Calculated properties

According to r²SCAN+rVV10, Pb substituting for Sn in Sr4SnO6 (R-3c) (1 in 4) has a substitutional energy of 2.76 eV.